First-principles data

Q: What does DFT (r2SCAN) give for Lu15ScO24 in C2?
A: The polaron effective mass m_p* (holes) is 12 m0.